Computed values

Formula & Symmetry & Functional & Result \\
\hline
Mg6RhPd2 & P-3m1, No. 164 & r2SCAN & imaginary part of the interband dielectric function at 0.5 eV 101; imaginary part of the interband dielectric function at 0.75 eV 58; imaginary part of the interband dielectric function at 1 eV 32; imaginary part of the interband dielectric function at 1.25 eV 17; imaginary part of the interband dielectric function at 1.5 eV 13; imaginary part of the interband dielectric function at 2 eV 12 \\
Nb3Fe2 & P4/mmm & r2SCAN & imaginary part of the interband dielectric function at 0.5 eV 103; imaginary part of the interband dielectric function at 0.75 eV 72; imaginary part of the interband dielectric function at 1 eV 56; imaginary part of the interband dielectric function at 1.25 eV 38; imaginary part of the interband dielectric function at 1.5 eV 28; imaginary part of the interband dielectric function at 2 eV 23 \\
V3Ru4Si & R-3m, No. 166 & r2SCAN & imaginary part of the interband dielectric function at 0.5 eV 53; imaginary part of the interband dielectric function at 0.75 eV 35; imaginary part of the interband dielectric function at 1 eV 30; imaginary part of the interband dielectric function at 1.25 eV 29; imaginary part of the interband dielectric function at 1.5 eV 40; imaginary part of the interband dielectric function at 2 eV 43 \\
Fe2CoZnN & P4/mmm, No. 123 & r2SCAN & imaginary part of the interband dielectric function at 3 eV 12; imaginary part of the interband dielectric function at 5 eV 7.7 \\
Ti2Ni9Cu & P4/mmm, No. 123 & r2SCAN & imaginary part of the interband dielectric function at 0.5 eV 47; imaginary part of the interband dielectric function at 0.75 eV 35; imaginary part of the interband dielectric function at 1 eV 40; imaginary part of the interband dielectric function at 1.25 eV 58; imaginary part of the interband dielectric function at 1.5 eV 61; imaginary part of the interband dielectric function at 2 eV 32 \\
TaIr3 & P63/mmc, No. 194 & r2SCAN & imaginary part of the interband dielectric function at 0.5 eV 30; imaginary part of the interband dielectric function at 0.75 eV 26; imaginary part of the interband dielectric function at 1 eV 23; imaginary part of the interband dielectric function at 1.25 eV 18; imaginary part of the interband dielectric function at 1.5 eV 20; imaginary part of the interband dielectric function at 2 eV 24 \\
La2RhAu3Zn4 & P-4m2, No. 115 & r2SCAN & imaginary part of the interband dielectric function at 3 eV 7.7; imaginary part of the interband dielectric function at 5 eV 6.5 \\
BaRh4As2 & P42/mnm, No. 136 & r2SCAN & imaginary part of the interband dielectric function at 3 eV 10; imaginary part of the interband dielectric function at 5 eV 6.8 \\